Simulation summary

We ran CCSD(T)//PBE0-D3(BJ) on the gas-phase reaction InMe2Et → InHMe2 + C2H4 (remark: not checked against measurements) and found that its activation enthalpy at 298 K (one step) is 150.7 kJ/mol. We ran PW6B95-D3(BJ)//ωB97X-D3(BJ) on the gas-phase ligand exchange AlH(CH3)2 + SiH2Cl2 → AlH(CH3)Cl + SiH2ClCH3 (remark: not checked against measurements) and found that its activation enthalpy at 298 K (from separated reactants, singlet path) is 52.7 kJ/mol. We ran PW6B95-D3(BJ)//ωB97X-D3(BJ) on the gas-phase protolysis Al(CH3)3 + HN(CH3)2 → Al(N(CH3)2)(CH3)2 + CH4 (remark: the same calculation in ωB97M-V missed its lab check on activation energies) and found that its activation enthalpy at 298 K (from separated reactants, singlet path) is 8.7 kJ/mol. We ran ωB97M-V//PBE0-D3(BJ) on the gas-phase reaction V(OMe)4 → VH(OMe)3 + HCHO (remark: not checked against measurements; the saddle lies below the separated products) and found that its activation enthalpy at 298 K (one step) is 214.5 kJ/mol, its Gibbs energy of activation at 298 K and 1 bar (one step) is 215 kJ/mol, its Gibbs energy of activation at 500 K and 1 bar (one step) is 214 kJ/mol and its Gibbs energy of activation at 700 K and 1 bar (one step) is 211 kJ/mol. We ran ωB97M(2)//PBE0-D3(BJ) on the gas-phase reaction HfCp2Me2 + NH3 → HfCpMe2(NH2) + CpH (remark: not checked against measurements; the barrier from the reactants' complex may be much higher) and found that its activation enthalpy at 298 K (one step, from separated reactants) is 154.3 kJ/mol. When the gas-phase reaction Al(CH3CH(CH2)CH3)2I → AlH(CH3CH(CH2)CH3)I + CH3C(CH2)CH3 is calculated with ωB97M-V//PBE0-D3(BJ) (remark: this method missed its lab check on main-group barriers; the saddle lies below the separated products), the activation enthalpy at 298 K (one step) is 108.1 kJ/mol. We ran rev-vdW-DF2//PBE0-D3(BJ) on the gas-phase reaction CH3CHCCCH2 → CH3CCCCH + H2 (remark: the same calculation in ωB97M-V missed its lab check on main-group barriers) and found that its activation enthalpy at 298 K (one step) is 306.3 kJ/mol. We ran r2SCAN-D4//PBE0-D3(BJ) on the gas-phase reaction InH2(nPr) → InH3 + propene (remark: not checked against measurements) and found that its activation enthalpy at 298 K (one step) is 116.9 kJ/mol. When the gas-phase reaction Ag(OtBu) → Ag(OH) + Me2C=CH2 is calculated with ωB97M-V (remark: not checked against measurements; the program warned about an electronic state), the activation enthalpy at 298 K (one step) is 224.1 kJ/mol, the Gibbs energy of activation at 298 K and 1 bar (one step) is 223 kJ/mol, the Gibbs energy of activation at 500 K and 1 bar (one step) is 222 kJ/mol, the Gibbs energy of activation at 700 K and 1 bar (one step) is 220 kJ/mol and the activation entropy at 298 K and 1 bar (one step) is 5 J/(mol K). We ran PBE0-D3(BJ) on the gas-phase reaction HfCl3(NHiPr) → HfHCl3 + HN=CMe2 (remark: not checked against measurements; the saddle lies below the separated products) and found that its activation enthalpy at 298 K (one step) is 152.6 kJ/mol and its activation entropy at 298 K and 1 bar (one step) is -9 J/(mol K). When the gas-phase reaction AlH2Br → AlBr + H2 is calculated with optB88-vdW//PBE0-D3(BJ) (remark: the same calculation in ωB97M-V missed its lab check on main-group barriers), the activation enthalpy at 298 K (one step) is 281.1 kJ/mol. When the gas-phase reaction Sc(OEt)3 → ScH(OEt)2 + MeCHO is calculated with r2SCAN-D4//PBE0-D3(BJ) (remark: not checked against measurements; the saddle lies below the separated products), the activation enthalpy at 298 K (one step) is 148.2 kJ/mol.